{"formula": "atomic Cl adsorbed on Al/Cu-terminated θ-CuAl2(101)", "xc": "detailed balance with unit sticking on optB88-vdW//rev-vdW-DF2", "remark": "the same calculation in rev-vdW-DF2 missed its lab check on binding energies", "log10 of the thermal desorption rate constant k_des in s⁻¹ at 200 °C": -26.1, "log10 of the thermal desorption rate constant k_des in s⁻¹ at 300 °C": -19.1, "log10 of the thermal desorption rate constant k_des in s⁻¹ at 400 °C": -14.2}
{"formula": "SiCl₂ on (110)-oriented tetragonal MoSi₂ with a mixed Mo/Si terminating layer", "xc": "detailed balance with unit sticking on r2SCAN+rVV10//rev-vdW-DF2", "remark": "the same calculation in rev-vdW-DF2 missed its lab check on binding energies", "log10 of the thermal desorption rate constant k_des in s⁻¹ at 200 °C": -13.1, "log10 of the thermal desorption rate constant k_des in s⁻¹ at 300 °C": -7.9, "log10 of the thermal desorption rate constant k_des in s⁻¹ at 400 °C": -4.2}
{"formula": "Ni(CH2CHCH2)2 adsorbed on Al-terminated NiAl(100)", "xc": "detailed balance with unit sticking on optB88-vdW//rev-vdW-DF2", "remark": "the same calculation in rev-vdW-DF2 missed its lab check on binding energies", "log10 of the thermal desorption rate constant k_des in s⁻¹ at 200 °C": -21.1, "log10 of the thermal desorption rate constant k_des in s⁻¹ at 300 °C": -14.1, "log10 of the thermal desorption rate constant k_des in s⁻¹ at 400 °C": -9.3}
{"formula": "iodine adatom on the silicon-terminated Mo₅Si₃(110) surface", "xc": "detailed balance with unit sticking on r2SCAN+rVV10//rev-vdW-DF2", "remark": "the same calculation in rev-vdW-DF2 missed its lab check on binding energies", "log10 of the thermal desorption rate constant k_des in s⁻¹ at 200 °C": -18.9, "log10 of the thermal desorption rate constant k_des in s⁻¹ at 300 °C": -13.1, "log10 of the thermal desorption rate constant k_des in s⁻¹ at 400 °C": -9.1}
{"formula": "HF adsorbed on Al-terminated D023-ZrAl₃(110)", "xc": "detailed balance with unit sticking on optB88-vdW//rev-vdW-DF2", "remark": "the same calculation in rev-vdW-DF2 missed its lab check on binding energies; some starts fell apart, so it may be short-lived", "log10 of the thermal desorption rate constant k_des in s⁻¹ at 200 °C": 11.5, "log10 of the thermal desorption rate constant k_des in s⁻¹ at 300 °C": 12.0, "log10 of the thermal desorption rate constant k_des in s⁻¹ at 400 °C": 12.3}
{"formula": "HCN* on Al-terminated Ni₂Al₃(101̄1)", "xc": "detailed balance with unit sticking on optB88-vdW//rev-vdW-DF2", "remark": "the same calculation in rev-vdW-DF2 missed its lab check on binding energies", "log10 of the thermal desorption rate constant k_des in s⁻¹ at 200 °C": -9.4, "log10 of the thermal desorption rate constant k_des in s⁻¹ at 300 °C": -4.7, "log10 of the thermal desorption rate constant k_des in s⁻¹ at 400 °C": -1.5}
{"formula": "Al(N,N'-dimethylacetamidinate)Cl₂ fragment on Al/Ir-terminated IrAl(110)", "case": "Me-amd: N,N'-dimethylacetamidinate", "xc": "detailed balance with unit sticking on r2SCAN+rVV10//rev-vdW-DF2", "remark": "the same calculation in rev-vdW-DF2 missed its lab check on binding energies", "log10 of the thermal desorption rate constant k_des in s⁻¹ at 300 °C": 0.5}
{"formula": "adsorbed CH₂CCH₂ on Hf/N-terminated HfN(100)", "xc": "detailed balance with unit sticking on RPBE//rev-vdW-DF2", "remark": "the same calculation in rev-vdW-DF2 missed its lab check on binding energies", "log10 of the thermal desorption rate constant k_des in s⁻¹ at 200 °C": 4.3, "log10 of the thermal desorption rate constant k_des in s⁻¹ at 300 °C": 6.6, "log10 of the thermal desorption rate constant k_des in s⁻¹ at 400 °C": 8.1}
{"formula": "SiF₂ adsorbate on Pt(111)", "xc": "detailed balance with unit sticking on optB88-vdW//rev-vdW-DF2", "remark": "the same calculation in rev-vdW-DF2 missed its lab check on binding energies", "log10 of the thermal desorption rate constant k_des in s⁻¹ at 200 °C": -16.9, "log10 of the thermal desorption rate constant k_des in s⁻¹ at 300 °C": -11.0, "log10 of the thermal desorption rate constant k_des in s⁻¹ at 400 °C": -6.9}
{"formula": "CH₃C(CH₂)OH adsorbed on Al/Cu-terminated η2-CuAl(001) (axes b < c < a)", "xc": "detailed balance with unit sticking on optB88-vdW//rev-vdW-DF2", "remark": "the same calculation in rev-vdW-DF2 missed its lab check on binding energies", "log10 of the thermal desorption rate constant k_des in s⁻¹ at 200 °C": -1.3, "log10 of the thermal desorption rate constant k_des in s⁻¹ at 300 °C": 2.1, "log10 of the thermal desorption rate constant k_des in s⁻¹ at 400 °C": 4.4}
{"formula": "chd adsorbed on Rh(100)", "case": "chd: 1,3-cyclohexadiene", "xc": "detailed balance with unit sticking on optB88-vdW//rev-vdW-DF2", "remark": "the same calculation in rev-vdW-DF2 missed its lab check on binding energies", "log10 of the thermal desorption rate constant k_des in s⁻¹ at 200 °C": -9.4, "log10 of the thermal desorption rate constant k_des in s⁻¹ at 300 °C": -4.6, "log10 of the thermal desorption rate constant k_des in s⁻¹ at 400 °C": -1.3}
{"formula": "cyclo[C(CCH2)CHCHCHCH] adsorbed on Co/Si-terminated CoSi2(110)", "xc": "detailed balance with unit sticking on rev-vdW-DF2", "remark": "this method missed its lab check on binding energies", "log10 of the thermal desorption rate constant k_des in s⁻¹ at 200 °C": -11.1, "log10 of the thermal desorption rate constant k_des in s⁻¹ at 300 °C": -5.7, "log10 of the thermal desorption rate constant k_des in s⁻¹ at 400 °C": -1.9}
{"formula": "adsorbed CO₂ on Si/Ti-terminated Ti₅Si₃(0001)", "xc": "detailed balance with unit sticking on optB88-vdW//rev-vdW-DF2", "remark": "the same calculation in rev-vdW-DF2 missed its lab check on binding energies; the program warned about an electronic state", "log10 of the thermal desorption rate constant k_des in s⁻¹ at 200 °C": -7.3, "log10 of the thermal desorption rate constant k_des in s⁻¹ at 300 °C": -3.2, "log10 of the thermal desorption rate constant k_des in s⁻¹ at 400 °C": -0.3}
{"formula": "CH₃Br on a C54 TiSi₂(131) surface terminated by both Si and Ti atoms (indexed with a < b < c)", "xc": "detailed balance with unit sticking on rev-vdW-DF2", "remark": "this method missed its lab check on binding energies", "log10 of the thermal desorption rate constant k_des in s⁻¹ at 200 °C": 5.3, "log10 of the thermal desorption rate constant k_des in s⁻¹ at 300 °C": 7.0, "log10 of the thermal desorption rate constant k_des in s⁻¹ at 400 °C": 8.1}
{"formula": "Si-terminated HfSi(210) slab with SiCl₂I₂ adsorbed (bulk axes b < c < a)", "xc": "detailed balance with unit sticking on optB88-vdW//rev-vdW-DF2", "remark": "the same calculation in rev-vdW-DF2 missed its lab check on binding energies; a pose with a barely broken bond is lower; some starts fell apart, so it may be short-lived", "log10 of the thermal desorption rate constant k_des in s⁻¹ at 200 °C": -7.9, "log10 of the thermal desorption rate constant k_des in s⁻¹ at 300 °C": -3.6, "log10 of the thermal desorption rate constant k_des in s⁻¹ at 400 °C": -0.7}
{"formula": "CH2CHCHCH2 adsorbed on Ir(100)", "xc": "detailed balance with unit sticking on r2SCAN+rVV10//rev-vdW-DF2", "remark": "the same calculation in rev-vdW-DF2 missed its lab check on binding energies", "log10 of the thermal desorption rate constant k_des in s⁻¹ at 200 °C": -18.0, "log10 of the thermal desorption rate constant k_des in s⁻¹ at 300 °C": -11.7, "log10 of the thermal desorption rate constant k_des in s⁻¹ at 400 °C": -7.3}
{"formula": "SiF₃N(CH₃)₂ adspecies on the Si-terminated (011) surface of PtSi (cell axes b < a < c)", "xc": "detailed balance with unit sticking on r2SCAN+rVV10//rev-vdW-DF2", "remark": "the same calculation in rev-vdW-DF2 missed its lab check on binding energies", "log10 of the thermal desorption rate constant k_des in s⁻¹ at 300 °C": 9.0}
{"formula": "RuAl(110) slab with Al/Ru termination carrying adsorbed Al(N(CH₃)₂)3", "xc": "detailed balance with unit sticking on optB88-vdW//rev-vdW-DF2", "remark": "the same calculation in rev-vdW-DF2 missed its lab check on binding energies", "log10 of the thermal desorption rate constant k_des in s⁻¹ at 200 °C": -10.8, "log10 of the thermal desorption rate constant k_des in s⁻¹ at 300 °C": -5.4, "log10 of the thermal desorption rate constant k_des in s⁻¹ at 400 °C": -1.6}